trigonal SrRhO<sub>6</sub>At [P312] by HSE → lattice constant a 5.296 Å, lattice constant c 5.428 Å, density 6.253 g/cm³, mean distance to the nearest neighbour 2.063 Å, shortest distance between two atoms 2.003 Å
orthorhombic Ti<sub>5</sub>ReMo<sub>2</sub> [Pmm2] by PET-OMAD-S (machine-learned potential) → transverse speed of sound in a polycrystal 2.261 km/s, elastic Debye temperature 302.9 K
La8AuZn2 [C2/m], (100) surface, 9.0 Å film by HSE (remark: doubtful: it includes the strain energy of another functional's geometry) → surface energy 0.93 J/m²
cubic Ra<sub>2</sub>CuPoO<sub>6</sub> [Fm-3m], selenium-on-polonium substitution (SePo), sublattice concentration 1/4 by GGA-PBEsol → density of states within about 0.4 eV of the Fermi level 0.556 states/eV per atom
rhombohedral Cd<sub>3</sub>Zn<sub>4</sub>O<sub>7</sub> [R3m], neutral cadmium vacancy (VCd) (site 2 of 3), periodic cell with 42 atoms by HSEsol → theoretical gap between filled and empty levels 0.077 eV, largest spin moment on one atom 0.684 μB
W5Mo3 [P4/mmm], neutral W vacancy (site 1 of 3), 32-atom cell, Mo-rich by r2SCAN+rVV10 → formation energy 3.51 eV
orthorhombic TlGaO<sub>2</sub> [Ima2], (010) facet, 4.0 Å thick film by DFT-LDA → electron affinity 3.33 eV
cubic Li<sub>2</sub>CaGe [Fm-3m], (110) facet, 13.9 Å thick film by WC → theoretical band gap 0.00 eV
Hf2MoPd [P4/mmm], (110) surface, 9.3 Å film by DFT-LDA (remark: doubtful: it includes the strain energy of another functional's geometry) → surface energy 2.33 J/m²
orthorhombic Fe<sub>3</sub>Pd<sub>5</sub> [Cmmm], neutral iron vacancy (VFe) (next to 4 Fe and 8 Pd), supercell size: 32 atoms, chemical potential limit: Pd-rich by r2SCAN+rVV10 → formation energy 0.97 eV
cubic ZnPb<sub>3</sub>Si<sub>2</sub> [Pn-3m] by r²SCAN → formation energy 0.45 eV per atom
Rb5ClI4 [Immm], (001) surface, 12.7 Å film by r²SCAN → surface energy 0.20 J/m²
InSb2Te4 [R-3m], sheet, 2 layers by HSE03 → density of states within about 0.2 eV of the Fermi level 0.402 states/eV per atom
A15 Ta<sub>3</sub>Au [Pm-3n] by r²SCAN (remark: doubtful: the average over energy may be far from the value at the Fermi level itself, and can even change the other way) → density of states within about 0.4 eV of the Fermi level 1.070 states/eV per atom
Ta4InC2As [P-6m2], Sb substituting for As, 1 in 4 by HSE12s → density of states within about 0.4 eV of the Fermi level 0.335 states/eV per atom
tetragonal ordered Mg<sub>0.8</sub>Zn<sub>0.2</sub>Y [P4/mmm], calcium-on-yttrium substitution (CaY) (site 2 of 3), 5% Ca doping by HSE → density of states within about 0.4 eV of the Fermi level 0.783 states/eV per atom